First-principles data

With PBEsol, we obtain for NiPSc [Pnma] (r2SCAN structure, axes b < a < c) (remark: its Fermi surface is small, so slight doping could change this greatly) an a-axis ρ₀λ figure of merit in the constant-mean-free-path approximation of 318 ×10⁻¹⁶ Ω m², a (ρ₀λ)_b, constant mean free path of 132 ×10⁻¹⁶ Ω m², a c-axis ρ₀λ figure of merit in the constant-mean-free-path approximation of 254 ×10⁻¹⁶ Ω m² and a ρ×λ figure of merit (constant mean free path, from the isotropic average of the conductivity tensor) of 205 ×10⁻¹⁶ Ω m².
With r2SCAN, we obtain for CaAg [Cmcm] (r2SCAN structure, axes a < c < b) an a-axis ρ₀λ figure of merit in the constant-mean-free-path approximation of 17.7 ×10⁻¹⁶ Ω m², a (ρ₀λ)_b, constant mean free path of 15.5 ×10⁻¹⁶ Ω m², a c-axis ρ₀λ figure of merit in the constant-mean-free-path approximation of 10.1 ×10⁻¹⁶ Ω m² and a ρ×λ figure of merit (constant mean free path, from the isotropic average of the conductivity tensor) of 13.6 ×10⁻¹⁶ Ω m².
With HSE06, we obtain for BaHg2Tl2 [P4_2/mnm] (r2SCAN structure) an a-axis ρ₀λ figure of merit in the constant-mean-free-path approximation of 41.4 ×10⁻¹⁶ Ω m², a c-axis ρ₀λ figure of merit in the constant-mean-free-path approximation of 22.3 ×10⁻¹⁶ Ω m² and a ρ×λ figure of merit (constant mean free path, from the isotropic average of the conductivity tensor) of 32.2 ×10⁻¹⁶ Ω m².
With LAK, we obtain for Au4In2Rb [I4/mcm] (r2SCAN structure) an a-axis ρ₀λ figure of merit in the constant-mean-free-path approximation of 27.6 ×10⁻¹⁶ Ω m², a c-axis ρ₀λ figure of merit in the constant-mean-free-path approximation of 11.6 ×10⁻¹⁶ Ω m² and a ρ×λ figure of merit (constant mean free path, from the isotropic average of the conductivity tensor) of 18.9 ×10⁻¹⁶ Ω m².
Calculations on Al2Ti [Cmmm] (with the a axis shorter than b) with r2SCAN + spin-orbit coupling (remark: not checked against measurements) yield an a-axis ρ₀λ figure of merit in the constant-mean-free-path approximation of 14.6 ×10⁻¹⁶ Ω m², a (ρ₀λ)_b, constant mean free path of 19.7 ×10⁻¹⁶ Ω m², a c-axis ρ₀λ figure of merit in the constant-mean-free-path approximation of 24.7 ×10⁻¹⁶ Ω m² and a directionally averaged resistivity–mean free path product, constant-λ approximation of 18.8 ×10⁻¹⁶ Ω m².
With HSE06, we obtain for ScZn12 [I4/mmm] (r2SCAN structure) an a-axis ρ₀λ figure of merit in the constant-mean-free-path approximation of 20.1 ×10⁻¹⁶ Ω m², a c-axis ρ₀λ figure of merit in the constant-mean-free-path approximation of 10.8 ×10⁻¹⁶ Ω m² and a ρ×λ figure of merit (constant mean free path, from the isotropic average of the conductivity tensor) of 15.6 ×10⁻¹⁶ Ω m².
Calculations on P4Rh6Sc [P-6] (r2SCAN structure) with HSE06 yield an a-axis ρ₀λ figure of merit in the constant-mean-free-path approximation of 73.2 ×10⁻¹⁶ Ω m², a c-axis ρ₀λ figure of merit in the constant-mean-free-path approximation of 17.8 ×10⁻¹⁶ Ω m² and a ρ×λ figure of merit (constant mean free path, from the isotropic average of the conductivity tensor) of 36.0 ×10⁻¹⁶ Ω m².
Calculations on Cu4Si4Y3 [Immm] (r2SCAN structure, axes a < b < c) with r2SCAN + spin-orbit coupling yield an a-axis ρ₀λ figure of merit in the constant-mean-free-path approximation of 21.6 ×10⁻¹⁶ Ω m², a (ρ₀λ)_b, constant mean free path of 30.1 ×10⁻¹⁶ Ω m², a c-axis ρ₀λ figure of merit in the constant-mean-free-path approximation of 49.9 ×10⁻¹⁶ Ω m² and a ρ×λ figure of merit (constant mean free path, from the isotropic average of the conductivity tensor) of 30.1 ×10⁻¹⁶ Ω m².
Calculations on Au3Hf [Pmmn] (r2SCAN structure, axes a < c < b) with PBEsol yield an a-axis ρ₀λ figure of merit in the constant-mean-free-path approximation of 16.5 ×10⁻¹⁶ Ω m², a (ρ₀λ)_b, constant mean free path of 9.43 ×10⁻¹⁶ Ω m², a c-axis ρ₀λ figure of merit in the constant-mean-free-path approximation of 22.5 ×10⁻¹⁶ Ω m² and a ρ×λ figure of merit (constant mean free path, from the isotropic average of the conductivity tensor) of 14.2 ×10⁻¹⁶ Ω m².
With TASK, we obtain for SrAg2Ge2 [I4/mmm] (remark: not checked against measurements) an a-axis ρ₀λ figure of merit in the constant-mean-free-path approximation of 18.8 ×10⁻¹⁶ Ω m², a c-axis ρ₀λ figure of merit in the constant-mean-free-path approximation of 12.2 ×10⁻¹⁶ Ω m² and a directionally averaged resistivity–mean free path product, constant-λ approximation of 16.0 ×10⁻¹⁶ Ω m².
Calculations on CaHg3 [P63/mmc] (r2SCAN structure) with r2SCAN + spin-orbit coupling yield an a-axis ρ₀λ figure of merit in the constant-mean-free-path approximation of 15.4 ×10⁻¹⁶ Ω m², a c-axis ρ₀λ figure of merit in the constant-mean-free-path approximation of 15.3 ×10⁻¹⁶ Ω m² and a ρ×λ figure of merit (constant mean free path, from the isotropic average of the conductivity tensor) of 15.3 ×10⁻¹⁶ Ω m².
Calculations on D022 Al3V [I4/mmm] (r2SCAN structure) with PBEsol yield an a-axis ρ₀λ figure of merit in the constant-mean-free-path approximation of 82.3 ×10⁻¹⁶ Ω m², a c-axis ρ₀λ figure of merit in the constant-mean-free-path approximation of 52.6 ×10⁻¹⁶ Ω m² and a ρ×λ figure of merit (constant mean free path, from the isotropic average of the conductivity tensor) of 69.3 ×10⁻¹⁶ Ω m².
Calculations on PTi2 [P-62m] (r2SCAN structure) with PBEsol yield an a-axis ρ₀λ figure of merit in the constant-mean-free-path approximation of 20.5 ×10⁻¹⁶ Ω m², a c-axis ρ₀λ figure of merit in the constant-mean-free-path approximation of 21.3 ×10⁻¹⁶ Ω m² and a ρ×λ figure of merit (constant mean free path, from the isotropic average of the conductivity tensor) of 20.8 ×10⁻¹⁶ Ω m².
Calculations on alpha-Al3Y with r2SCAN + spin-orbit coupling (remark: not checked against measurements) yield an a-axis ρ₀λ figure of merit in the constant-mean-free-path approximation of 26.5 ×10⁻¹⁶ Ω m², a c-axis ρ₀λ figure of merit in the constant-mean-free-path approximation of 11.0 ×10⁻¹⁶ Ω m² and a directionally averaged resistivity–mean free path product, constant-λ approximation of 18.0 ×10⁻¹⁶ Ω m².
Calculations on Al3Ge2NiY3 [P-62m] (r2SCAN structure) with PBEsol yield an a-axis ρ₀λ figure of merit in the constant-mean-free-path approximation of 19.0 ×10⁻¹⁶ Ω m², a c-axis ρ₀λ figure of merit in the constant-mean-free-path approximation of 29.8 ×10⁻¹⁶ Ω m² and a ρ×λ figure of merit (constant mean free path, from the isotropic average of the conductivity tensor) of 21.6 ×10⁻¹⁶ Ω m².
Calculations on Al9Rh2 [P2_1/c] (r2SCAN structure, axes a < b < c) with LAK yield a ρ×λ figure of merit (constant mean free path, from the isotropic average of the conductivity tensor) of 25.7 ×10⁻¹⁶ Ω m².
Calculations on PtSc2 [Pnma] (r2SCAN structure, axes b < a < c) with r2SCAN yield an a-axis ρ₀λ figure of merit in the constant-mean-free-path approximation of 34.8 ×10⁻¹⁶ Ω m², a (ρ₀λ)_b, constant mean free path of 16.4 ×10⁻¹⁶ Ω m², a c-axis ρ₀λ figure of merit in the constant-mean-free-path approximation of 19.5 ×10⁻¹⁶ Ω m² and a ρ×λ figure of merit (constant mean free path, from the isotropic average of the conductivity tensor) of 21.3 ×10⁻¹⁶ Ω m².
Calculations on L21 InNi2Sc (r2SCAN structure) with PBEsol yield a resistivity–mean free path product, constant-λ approximation of 9.17 ×10⁻¹⁶ Ω m².
With r2SCAN + spin-orbit coupling, we obtain for AgCd [Pm-3m] (remark: not checked against measurements; the lattice has imaginary phonons at 295 K in one or more functionals) a resistivity–mean free path product, constant-λ approximation of 9.09 ×10⁻¹⁶ Ω m².
With r2SCAN + spin-orbit coupling, we obtain for AsIn2Pt8 [P4/mmm] (r2SCAN structure) an a-axis ρ₀λ figure of merit in the constant-mean-free-path approximation of 22.4 ×10⁻¹⁶ Ω m², a c-axis ρ₀λ figure of merit in the constant-mean-free-path approximation of 42.3 ×10⁻¹⁶ Ω m² and a ρ×λ figure of merit (constant mean free path, from the isotropic average of the conductivity tensor) of 26.6 ×10⁻¹⁶ Ω m².
With LAK, we obtain for Au4Ca3 [R-3] (r2SCAN structure) an a-axis ρ₀λ figure of merit in the constant-mean-free-path approximation of 23.9 ×10⁻¹⁶ Ω m², a c-axis ρ₀λ figure of merit in the constant-mean-free-path approximation of 20.4 ×10⁻¹⁶ Ω m² and a ρ×λ figure of merit (constant mean free path, from the isotropic average of the conductivity tensor) of 22.6 ×10⁻¹⁶ Ω m².
With PBEsol, we obtain for rock-salt SSc (r2SCAN structure) a resistivity–mean free path product, constant-λ approximation of 8.63 ×10⁻¹⁶ Ω m².
With HSE06, we obtain for TiNi2Cu [Pmmn] (with the a axis shorter than b) (remark: not checked against measurements) an a-axis ρ₀λ figure of merit in the constant-mean-free-path approximation of 9.58 ×10⁻¹⁶ Ω m², a (ρ₀λ)_b, constant mean free path of 9.58 ×10⁻¹⁶ Ω m², a c-axis ρ₀λ figure of merit in the constant-mean-free-path approximation of 23.4 ×10⁻¹⁶ Ω m² and a directionally averaged resistivity–mean free path product, constant-λ approximation of 11.9 ×10⁻¹⁶ Ω m².
With HSE06, we obtain for BaZn2 [C2/c] (r2SCAN structure, axes c < b < a) (remark: in the main functional it relaxed into a higher symmetry) a ρ×λ figure of merit (constant mean free path, from the isotropic average of the conductivity tensor) of 21.2 ×10⁻¹⁶ Ω m².